compound  space group  system  theory  remark  distance from Pb to O (the 4 nearest O) [Å]  stretching force constant between Pb and O (the 4 nearest O) [eV/Å²]  distance from Pb to O (the 5th nearest O) [Å]  stretching force constant between Pb and O (the 5th nearest O) [eV/Å²]
rhombohedral IGZO  R3m  lead substituting for gallium, ordered model, charge +1  hybrid DFT (HSE06)  its small supercell probably lowers the symmetry  2.07  12.5  2.08  12.0